{"formula": "LiAsTeO6", "sg": "P42nm", "xc": "DFT-HSE06", "computed least direct gap [eV]": 2.74, "computed band gap with spin-orbit coupling [eV]": 2.74}